| Crystal | Space group | Case | Functional | Result |
|---|---|---|---|---|
| CuZnS2 | #156 | (0001) plane strained biaxially by +3%, remaining dimensions unchanged | PBEsol | mean distance to the closest neighbouring atom 2.303 Å; shortest Zn–neighbor distance in the first coordination shell 2.332 Å; distance from Zn to its farthest first-shell neighbor 2.349 Å |
| Sn2Si4As3P3 | - | 2D slab | PBE | mean distance to the closest neighbouring atom 2.378 Å; geometric thickness (center to center of the outermost atoms) 5.028 Å; a 3.739 Å; length of lattice vector b 22.18 Å; ⟨d⟩ from the Sn site to its 4 NNs 2.570 Å |
| Cd4Te3Se | P-43m | +3% biaxial strain in the (111) plane, other dimensions held | LDA | mean distance to the closest neighbouring atom 2.739 Å; shortest Se–neighbor distance in the first coordination shell 2.686 Å; distance from Se to its farthest first-shell neighbor 2.703 Å |
| Gd2AuSn4 | P-4m2 | +2.4% uniaxial strain along [100], other dimensions held | PBEsol | mean distance to the closest neighbouring atom 2.968 Å; shortest Gd–neighbor distance in the first coordination shell 2.985 Å; distance from Gd to its farthest first-shell neighbor 3.676 Å |
| Ni8GeSi7 | #8 | (001) plane strained biaxially by -1.5%, remaining dimensions unchanged | PBEsol | mean distance to the closest neighbouring atom 2.258 Å; shortest Ni–neighbor distance in the first coordination shell 2.241 Å; distance from Ni to its farthest first-shell neighbor 2.715 Å |
| In3GaS4 | - | 2D slab, keeping the In3GaSe4 lattice | PBEsol | mean distance to the closest neighbouring atom 2.480 Å; geometric thickness (center to center of the outermost atoms) 4.967 Å; ⟨d⟩ from the S site to its 3 NNs 2.512 Å |
| ScInGa2O6 | #164 | strained +3% in shear between [0001] and [1-100] | PBE | mean distance to the closest neighbouring atom 2.002 Å; shortest O–neighbor distance in the first coordination shell 1.933 Å; distance from O to its farthest first-shell neighbor 2.236 Å |
| ZrHfS4 | #187 | keeping the ZrMoS4 lattice | PBE+D3(BJ) | mean distance to the closest neighbouring atom 2.514 Å; ⟨d⟩ from the Hf site to its 6 NNs 2.510 Å |
| NaMgF3 | Pnma | +2.25% biaxial strain in the (001) plane, other dimensions held | r2SCAN | mean distance to the closest neighbouring atom 2.062 Å; shortest Mg–neighbor distance in the first coordination shell 1.995 Å; distance from Mg to its farthest first-shell neighbor 2.014 Å |
| CuAl | Pm-3m | on the lattice of NiAl | PBE | mean distance to the closest neighbouring atom 2.507 Å; ⟨d⟩ from the Cu site to its 8 NNs 2.507 Å |
| WMo3S8 | #187 | +1.5% axial strain along [11-20] at fixed cross-section | PBE+D3(BJ) | mean distance to the closest neighbouring atom 2.400 Å; shortest W–neighbor distance in the first coordination shell 2.405 Å; distance from W to its farthest first-shell neighbor 2.415 Å |
| Pb3Si4Ge7 | #8 | keeping the Sn3Si4Ge7 lattice | PBEsol | mean distance to the closest neighbouring atom 2.437 Å; ⟨d⟩ from the Pb site to its 4 NNs 2.652 Å |
| Ge3Si5 | P3m1 | +3.38% shear strain between [1-100] and [0001] | PBEsol | mean distance to the closest neighbouring atom 2.379 Å; shortest Si–neighbor distance in the first coordination shell 2.365 Å; distance from Si to its farthest first-shell neighbor 2.422 Å |
| iron platinum | #44 | strained +1.8% in shear between [100] and [010] | PBEsol | mean distance to the closest neighbouring atom 2.623 Å; shortest Pt–neighbor distance in the first coordination shell 2.599 Å; distance from Pt to its farthest first-shell neighbor 2.772 Å |
| MoWO6 | #99 | +3% axial strain along [100] at fixed cross-section | PBEsol | mean distance to the closest neighbouring atom 1.819 Å; distance from O to its farthest first-shell neighbor 1.917 Å |
| YAu | #221 | keeping the YCu lattice | PBEsol | mean distance to the closest neighbouring atom 2.965 Å; ⟨d⟩ from the Au site to its 8 NNs 2.965 Å |